Computed values

compound & space group & system & theory & remark & result \\
\hline
rhombohedral C$_{2}$HfNb & No. 160 & same cell size and shape as TiNbC$_{2}$ & DFT-r2SCAN & - & N(E) within ~0.2 eV of E$_{F}$ 0.443 states/eV per atom; Fermi velocity averaged over the Fermi surface 3.370 10⁵ m/s \\
monoclinic C$_{3}$Nb$_{2}$W & No. 8 & - & optB88-vdW & - & N(E) within ~0.2 eV of E$_{F}$ 0.643 states/eV per atom \\
tetragonal Co$_{4}$Mn$_{3}$Si & No. 139 & - & DFT-PBEsol & - & N(E) within ~0.2 eV of E$_{F}$ 0.565 states/eV per atom; spin polarization near the Fermi level 94.10 %; maximum site-projected spin moment 2.822 Bohr magnetons \\
cubic Cu$_{2}$P & No. 225 & - & DFT-PBEsol & - & N(E) within ~0.2 eV of E$_{F}$ 0.382 states/eV per atom; Fermi velocity averaged over the Fermi surface 7.924 10⁵ m/s; Hill-averaged shear modulus G$_{H}$ 52.42 GPa; VRH-averaged elastic modulus E 139.8 GPa; elastic tensor component C$_{11}$ 195.0 GPa; elastic tensor component C$_{12}$ 112.8 GPa \\
hexagonal AuSbSr & No. 187 & - & PBEsol+D3(BJ) & - & N(E) within ~0.2 eV of E$_{F}$ 0.199 states/eV per atom \\
orthorhombic CrTi$_{2}$ & No. 63 & - & TPSS & - & N(E) within ~0.2 eV of E$_{F}$ 1.378 states/eV per atom \\
tetragonal Co$_{3}$Fe$_{2}$Ni & No. 99 & - & DFT-HSE06 & - & N(E) within ~0.2 eV of E$_{F}$ 0.349 states/eV per atom; spin polarization near the Fermi level -32.53 %; maximum site-projected spin moment 3.150 Bohr magnetons \\
Ta3VC2Si2 & Pm & - & HSEsol+SOC & - & N(E) within ~0.2 eV of E$_{F}$ 0.368 states/eV per atom \\
TiMo2Ru & I4/mmm & - & GAM & - & N(E) within ~0.2 eV of E$_{F}$ 0.538 states/eV per atom \\
Ba2SbZnN & P4/mmm & - & DFT (LDA) & - & N(E) within ~0.2 eV of E$_{F}$ 0.511 states/eV per atom \\
hexagonal InMgNi$_{2}$ & No. 194 & - & DFT-PBEsol & doubtful & N(E) within ~0.2 eV of E$_{F}$ 0.608 states/eV per atom \\
rhombohedral AuBa$_{2}$Cu & No. 160 & - & HSEsol & - & N(E) within ~0.2 eV of E$_{F}$ 0.506 states/eV per atom; Fermi velocity averaged over the Fermi surface 3.744 10⁵ m/s; Hill-averaged shear modulus G$_{H}$ 8.39 GPa; VRH-averaged elastic modulus E 22.01 GPa; elastic tensor component C$_{11}$ 46.85 GPa; elastic tensor component C$_{12}$ 20.69 GPa \\
NiAs-type TiAs & P63/mmc & +1.5% shear strain between [11-20] and [1-100] & LAK & - & N(E) within ~0.2 eV of E$_{F}$ 0.763 states/eV per atom; Fermi velocity averaged over the Fermi surface 3.157 10⁵ m/s; elastic strain energy 0.723 meV per atom; stress in shear 0.874 GPa \\
purple plague (AuAl2) & Fm-3m & +2.4% biaxial strain in the (001) plane, other dimensions held & MN12-SX & - & N(E) within ~0.2 eV of E$_{F}$ 0.280 states/eV per atom; Fermi velocity averaged over the Fermi surface 11.95 10⁵ m/s \\
tetragonal Ge$_{2}$La$_{2}$NbTi & No. 115 & -1% (001) biaxial strain & AM05 & - & N(E) within ~0.2 eV of E$_{F}$ 1.008 states/eV per atom; elastic strain energy 1.811 meV per atom; ⟨σ$_{∥}$⟩ (tension positive) -1.396 GPa \\
tetragonal HfMoZr & No. 107 & same cell size and shape as ZrNbMo & DFT-HSE06 & - & N(E) within ~0.2 eV of E$_{F}$ 1.169 states/eV per atom; Fermi velocity averaged over the Fermi surface 3.764 10⁵ m/s \\
NiSbO2 & C2221 & +2% uniaxial strain along [100] & DFT-PBEsol & - & N(E) within ~0.2 eV of E$_{F}$ 0.196 states/eV per atom; spin polarization near the Fermi level -71.70 %; maximum site-projected spin moment 0.929 Bohr magnetons; elastic strain energy 1.480 meV per atom; longitudinal stress in uniaxial tension (+) or compression (−) 1.807 GPa \\
tetragonal Cu$_{2}$MoRu$_{3}$ & No. 123 & - & optB88-vdW & - & N(E) within ~0.2 eV of E$_{F}$ 1.445 states/eV per atom \\
tetragonal BaCu$_{2}$Sb$_{2}$ & No. 129 & - & LDA (VWN) & - & N(E) within ~0.2 eV of E$_{F}$ 0.352 states/eV per atom \\
orthorhombic AgAl$_{5}$ & No. 47 & - & MS-B86bl & - & N(E) within ~0.2 eV of E$_{F}$ 0.369 states/eV per atom \\
Rh2AuZn3 & Cmmm & - & DFT-HSE06 & - & N(E) within ~0.2 eV of E$_{F}$ 0.141 states/eV per atom \\
rhombohedral CdNZr$_{2}$ & No. 166 & - & DFT (LDA) & - & N(E) within ~0.2 eV of E$_{F}$ 0.541 states/eV per atom; Fermi velocity averaged over the Fermi surface 3.884 10⁵ m/s \\
rhombohedral elemental antimony & - & +1.12% shear deformation between [1-100] and [0001] & DFT-PBEsol & - & N(E) within ~0.2 eV of E$_{F}$ 0.070 states/eV per atom; elastic strain energy 0.456 meV per atom; stress in shear 0.436 GPa \\
tetragonal Ba$_{2}$RhRuSn$_{2}$ & No. 115 & same cell size and shape as Ba$_{2}$RuRhGe$_{2}$ & DFT-PBEsol & - & N(E) within ~0.2 eV of E$_{F}$ 0.844 states/eV per atom \\
cubic CoNi$_{7}$ & No. 225 & same cell size and shape as CoIr$_{7}$ & DFT-r2SCAN & - & N(E) within ~0.2 eV of E$_{F}$ 0.839 states/eV per atom; spin polarization near the Fermi level -58.29 %; maximum site-projected spin moment 2.074 Bohr magnetons \\
monoclinic Ba$_{2}$O$_{6}$YZr & No. 12 & - & DFT-PBEsol & - & N(E) within ~0.2 eV of E$_{F}$ 1.062 states/eV per atom \\
AgSc2In & P4/mmm & - & LAK & - & N(E) within ~0.2 eV of E$_{F}$ 0.808 states/eV per atom \\
monoclinic Cr$_{2}$GaInO$_{6}$ & No. 6 & - & PBEsol+SOC & - & N(E) within ~0.2 eV of E$_{F}$ 0.104 states/eV per atom; maximum site-projected spin moment 2.875 Bohr magnetons; largest magnitude of the atomic orbital moment μ$_{L}$ 0.031 Bohr magnetons \\
tetragonal AlTa$_{8}$ & No. 139 & -0.5% (001) biaxial strain & r2SCAN+SOC & - & N(E) within ~0.2 eV of E$_{F}$ 0.967 states/eV per atom; elastic strain energy 0.475 meV per atom; ⟨σ$_{∥}$⟩ (tension positive) -1.056 GPa \\
orthorhombic Hf$_{5}$Mo & No. 65 & same cell size and shape as Ta$_{5}$Mo & WC & - & N(E) within ~0.2 eV of E$_{F}$ 1.143 states/eV per atom \\
orthorhombic AlAsGaN & No. 17 & under biaxial strain of +2% in the (010) plane, other dimensions fixed & rSCAN & doubtful: the average over energy may be far from the value at the Fermi level itself, and can even change the other way & N(E) within ~0.2 eV of E$_{F}$ 0.141 states/eV per atom \\
tetragonal Ge$_{2}$Ta$_{2}$WZr & No. 107 & same cell size and shape as HfZrTa$_{2}$Ge$_{2}$ & DFT-r2SCAN & - & N(E) within ~0.2 eV of E$_{F}$ 0.572 states/eV per atom \\